Calculations on interstitial O near the interface of amorphous La2O3 on amorphous SiO2 (5.3 Å into the amorphous La2O3 from interface 1, bonded to 3 La + 1 O at charge +2, bonded to 4 La at charge -2) with r²SCAN (remark: one site in one model; shallow levels aren't counted; includes a wider rearrangement of the stack; the defect moves or rebonds away from this site) yield a thermodynamically stable charge state with E_F at the valence band maximum of amorphous La2O3 of 2 e and a thermodynamically stable charge state for E_F at the a-La2O3 CBM of -2 e.